one N atom replacing one O atom in amorphous In-Ga-Zn oxide (In:Ga:Zn atomic ratio 5:1:3), charge 0, with N bonded to Zn at 1.98 Å, In at 2.10 Å, In at 2.18 Å, Zn at 2.25 Å / r2SCAN (remark: a learned potential made the glass) / Bader effective charge of that N -1.16 e
InGaZnO4 in P2/m, N on O's site next to a vacancy of In, Ga and Zn ordered in rows, charge 0, spin 1, on the In site with 6 O at a mean 2.19 Å and the O site with 1 Ga and 3 In at a mean 2.15 Å, about C1 symmetry, nucleus: Zn with 4 O at 1.94 to 2.19 Å and 1 N at 2.13 Å, 2.13 Å from the atom with the most spin / r2SCAN on HSE06 geometries (remark: the isotropic part lacks core polarization) / ⁶⁷Zn Fermi contact parameter a 25.6 MHz / axial hyperfine parameter b(⁶⁷Zn) (where A∥ = a + 2b) 3.26 MHz
β-Si3N4(0001) surface with 6.0 NH2 groups and 6.0 NH groups per nm², etch step (*N)2(*NH)Ti(NH2) + HF(g) + H2O(g) → (*N)2(*NH)TiF + H2O(g) + NH3(g) (HF replacing NH2, with H2O as the proton's relay; Ti in place of the reacting Si atom), 1.50 nm² supercell / HSE06-D3(BJ)//r2SCAN+rVV10 with a CCSD(T) cluster correction (remark: not checked against measurements) / co-adsorption energy of the two reactant molecules (negative if bound) -1.15 eV / ΣE(isolated products) − ΣE(isolated reactants) -1.20 eV / reaction energy before product desorption (relative to isolated reactants) -1.94 eV / energy cost of releasing both volatile products from the surface into the gas phase 0.75 eV
Cu(111) (clean surface), reaction C2H3O2* + NH3 → AcOH + NH2* at a full inhibitor layer of acetic acid (bound by AcOH → C2H3O2* + ½ H2; 6.7 per nm²), 1.48 nm² periodic slab, gas held at 10 Pa / transition-state theory on rev-vdW-DF2//r2SCAN+rVV10 (remark: r2SCAN+rVV10 missed its lab check on layers' densities and losses; includes a rearrangement of the surface; other bonds change too) / log10(r_net / s⁻¹) per site at 150 °C, competing reactions neglected -4.9 / log10(r_net / s⁻¹) per site at 250 °C, competing reactions neglected -3.9 / log10(r_net / s⁻¹) per site at 350 °C, competing reactions neglected -3.1 / log10(r_net / s⁻¹) per site at 450 °C, competing reactions neglected -2.6
YF3(010), reaction Y* + pyridine(g) → Y(py)* (py = pyridine) at a top Y atom (originally bonded to 8 F), 1.66 nm² cell / r2SCAN+rVV10 (remark: not checked against measurements) / ΔE_uptake of the ligand -1.16 eV
Si–O bond-breaking reaction of the SiO2 model cluster Si(OSiH3)(OH)2-OSiH3 with HF and H3PO4 in water, 1 M pre-complexed etchant, +3 explicit H2O, associative route / r2SCAN-D4/SMD//B3LYP-D4 (remark: this method missed its lab check; the change with temperature is unreliable) / log10 of the per-bond transition state theory rate in s⁻¹ at 80 °C with 1 M preformed etchant complex 3.1 / log10 of the per-bond transition state theory rate in s⁻¹ at 160 °C with 1 M preformed etchant complex 2.8
ZrAl3-type Pd3Tl in I4/mmm, tetragonal, relaxed using the r2SCAN functional / HSE06 / Fermi velocity averaged over the Fermi surface 7.35 ×10⁵ m/s
single Al interstitial in borosilicate glass containing four B per 15 Si atoms, charge: +1, configurational average over supercells / HSE06 on r2SCAN geometries (remark: not checked against measurements; the glass is a bond-switching model) / migration barrier over 10 Å from the lowest-energy site 2.67 eV
W(110) (clean surface), reaction SiMe2(NMe2)2 → C6H17N2Si* + H* (by C-H scission; SiMe2(NMe2)2 = bis(dimethylamino)dimethylsilane), 1.13 nm² surface unit cell / RPBE//r2SCAN+rVV10 (remark: not checked against measurements) / E(adsorbed products) − E(separated reactants) 0.34 eV
CH2CH(CH2)O adsorbed on Rh(211) / rev-vdW-DF2 / minimum adsorbate–surface C–Rh distance 2.10 Å / minimum adsorbate–surface O–Rh distance 2.03 Å / max. C-H bond length (adsorbate) 1.11 Å / length of the longest C-C bond within the adsorbed species 1.52 Å / d_C–O of the adsorbed species 1.48 Å
gaseous TaF4(OH)⁻, doublet, anion of: tetrafluoro(hydroxo)tantalum / ωB97X-D3(BJ) / zero-point vibrational energy (ZPVE) 0.576 eV / lowest harmonic vibrational frequency 63 cm^-1 / harmonic wavenumber of the highest-frequency mode 3754 cm^-1
amorphous gallium zinc oxide with an atomic Ga:Zn ratio of 1:5, O atom (bonded to 1 Ga and 3 Zn; 3.68 Å from the defect) at interstitial H (charge -1; as a hydroxyl; nearest metals Zn at 2.5 Å, Zn at 2.6 Å, Zn at 2.7 Å, Zn at 3.0 Å and Zn at 3.0 Å) / r2SCAN (remark: such values missed their lab check; a learned potential made the glass; it may ionize in a larger cell; metals trap two of the electrons, and in HSE06 such forms are almost never as stable as charge +1) / ¹⁷O quadrupolar coupling constant C_Q -2.74 MHz / electric field gradient asymmetry parameter 0.38